Calculated properties

compound, symmetry, functional, result
La2RhPt3As4, #115, r²SCAN, "bare plasma frequency ωpl 3.44 eV; rms band velocity at the Fermi level 4.93 ×10⁵ m/s; figure of merit ρ0λ 22.1 ×10⁻¹⁶ Ω m²; min. plasma freq. 2.64 eV; ωp,max 3.78 eV; ρλ product along the best axis 17.5 ×10⁻¹⁶ Ω m²"
CaNi2Ge, P63/mmc, r²SCAN, "bare plasma frequency ωpl 5.33 eV; rms band velocity at the Fermi level 5.91 ×10⁵ m/s; figure of merit ρ0λ 10.7 ×10⁻¹⁶ Ω m²; min. plasma freq. 2.67 eV; ωp,max 6.25 eV; ρλ product along the best axis 7.95 ×10⁻¹⁶ Ω m²"
Nb6WRh, #200, r²SCAN, bare plasma frequency ωpl 3.84 eV; rms band velocity at the Fermi level 3.46 ×10⁵ m/s; figure of merit ρ0λ 12.5 ×10⁻¹⁶ Ω m²
RhPt2Zn8, Immm, r²SCAN, "bare plasma frequency ωpl 5.46 eV; rms band velocity at the Fermi level 7.17 ×10⁵ m/s; figure of merit ρ0λ 12.7 ×10⁻¹⁶ Ω m²; min. plasma freq. 3.63 eV; ωp,max 6.69 eV; ρλ product along the best axis 9.27 ×10⁻¹⁶ Ω m²"
SrTiTaIr2, #119, r²SCAN, "bare plasma frequency ωpl 3.01 eV; rms band velocity at the Fermi level 3.27 ×10⁵ m/s; figure of merit ρ0λ 18.8 ×10⁻¹⁶ Ω m²; min. plasma freq. 2.92 eV; ωp,max 3.18 eV; ρλ product along the best axis 15.0 ×10⁻¹⁶ Ω m²"
Zr5CoRu4, #123, r²SCAN, "bare plasma frequency ωpl 4.10 eV; rms band velocity at the Fermi level 5.71 ×10⁵ m/s; figure of merit ρ0λ 18.6 ×10⁻¹⁶ Ω m²; min. plasma freq. 3.49 eV; ωp,max 4.38 eV; ρλ product along the best axis 16.8 ×10⁻¹⁶ Ω m²"
antiperovskite Dy3InN, -, r²SCAN, bare plasma frequency ωpl 3.29 eV; rms band velocity at the Fermi level 5.04 ×10⁵ m/s; figure of merit ρ0λ 22.9 ×10⁻¹⁶ Ω m²
La6In2CO, Fm-3m, r²SCAN, bare plasma frequency ωpl 3.07 eV; rms band velocity at the Fermi level 4.71 ×10⁵ m/s; figure of merit ρ0λ 24.9 ×10⁻¹⁶ Ω m²
Ca3La2Ir2, #12, r²SCAN, "bare plasma frequency ωpl 2.27 eV; rms band velocity at the Fermi level 3.91 ×10⁵ m/s; figure of merit ρ0λ 38.8 ×10⁻¹⁶ Ω m²; min. plasma freq. 1.95 eV; ωp,max 2.62 eV; ρλ product along the best axis 28.6 ×10⁻¹⁶ Ω m²"
Ba2Bi, #139, r²SCAN+rVV10, "bare plasma frequency ωpl 1.86 eV; rms band velocity at the Fermi level 3.67 ×10⁵ m/s; figure of merit ρ0λ 54.6 ×10⁻¹⁶ Ω m²; min. plasma freq. 0.52 eV; ωp,max 2.25 eV; ρλ product along the best axis 37.6 ×10⁻¹⁶ Ω m²"
FeTa2Se4, #12, r²SCAN, "bare plasma frequency ωpl 1.65 eV; rms band velocity at the Fermi level 2.75 ×10⁵ m/s; figure of merit ρ0λ 52.4 ×10⁻¹⁶ Ω m²; min. plasma freq. 0.91 eV; ωp,max 2.14 eV; ρλ product along the best axis 31.2 ×10⁻¹⁶ Ω m²"
Zr4RhZn3, #123, r²SCAN, "bare plasma frequency ωpl 3.07 eV; rms band velocity at the Fermi level 3.74 ×10⁵ m/s; figure of merit ρ0λ 20.5 ×10⁻¹⁶ Ω m²; min. plasma freq. 2.44 eV; ωp,max 3.34 eV; ρλ product along the best axis 17.9 ×10⁻¹⁶ Ω m²"
Mg6Ag3Ga, P21/m, r²SCAN, "bare plasma frequency ωpl 5.56 eV; rms band velocity at the Fermi level 8.88 ×10⁵ m/s; figure of merit ρ0λ 14.9 ×10⁻¹⁶ Ω m²; min. plasma freq. 5.33 eV; ωp,max 5.71 eV; ρλ product along the best axis 14.0 ×10⁻¹⁶ Ω m²"
Sc4NbRu5, P4/mmm, r²SCAN, "bare plasma frequency ωpl 5.67 eV; rms band velocity at the Fermi level 6.46 ×10⁵ m/s; figure of merit ρ0λ 10.6 ×10⁻¹⁶ Ω m²; min. plasma freq. 4.57 eV; ωp,max 6.15 eV; ρλ product along the best axis 9.30 ×10⁻¹⁶ Ω m²"
WRh2Cu, Pmmn, r²SCAN, "bare plasma frequency ωpl 4.41 eV; rms band velocity at the Fermi level 4.98 ×10⁵ m/s; figure of merit ρ0λ 13.3 ×10⁻¹⁶ Ω m²; min. plasma freq. 3.23 eV; ωp,max 5.10 eV; ρλ product along the best axis 9.95 ×10⁻¹⁶ Ω m²"
YSc5In2, Pbam, r²SCAN, "bare plasma frequency ωpl 2.36 eV; rms band velocity at the Fermi level 2.74 ×10⁵ m/s; figure of merit ρ0λ 27.3 ×10⁻¹⁶ Ω m²; min. plasma freq. 2.30 eV; ωp,max 2.46 eV; ρλ product along the best axis 24.7 ×10⁻¹⁶ Ω m²"